Simulation summary

crystal, space group, case, theory, remark, electronic density of states near the Fermi level (within about 0.4 eV) [states/eV per atom]
Nb3Te, Pm-3n, "Se substituting for Te, 12.5% Se", MS-B86bl, -, 0.520
Ta2Se, P4/nmm, "Ge substituting for Ta (13-fold site), 25% Ge", r2SCAN+D3(BJ), -, 0.476
LaRh2P2, "P3221, No. 154", "neutral Rh-on-P antisite defect (RhP), 30-atom cell", PBEsol, -, 0.483
Mo3Ru2Ni, "P-6m2, No. 187", "neutral vacancy on the Ni sublattice (VNi), 54-atom cell", HISS, -, 0.588
famatinite (Cu3SbS4), -, "Sb-site Bi (BiSb), 1 in 4", PBEsol, -, 0.406
ZrRuNiIn, F-43m, "Sc substituting for Zr, 1 in 8", HSE06, -, 0.527
PtPdAuBi, "F-43m, No. 216", -, r2SCAN+SOC, doubtful, 0.413
L10 NbIr, -, "Nb-site Ga (GaNb), 1 in 16", rev-vdW-DF2, -, 0.806
InSe, Pmmn, "Cd substituting for In (6-fold site), 1 in 12", HSE06, -, 0.104
LaAg5, "F-43m, No. 216", "neutral vacancy on the La sublattice (VLa), 24-atom cell", OFR2, -, 0.486
Hf4SiN2, Cmcm, -, HSE06, -, 0.288
SrLaNiO4, "Cmcm, No. 63", -, r2SCAN-L, -, 0.171
In6GaTe4Se3, "Cm, No. 8", "neutral vacancy on the In sublattice (VIn) (site 5 of 6), 42-atom cell", optB88-vdW, -, 0.361
TaRuSi, "Pnma, No. 62", "neutral vacancy on the Si sublattice (VSi), 24-atom cell", PBEsol, -, 0.660
Ta3W2, I4/mmm, "Nb substituting for W, 1 in 10", r²SCAN, -, 0.933
Ti2Pt3Pd3, "P63/mmc, No. 194", "neutral Pd-on-Ti antisite defect (PdTi) (site 1 of 2), 48-atom cell", HSE12s, -, 0.306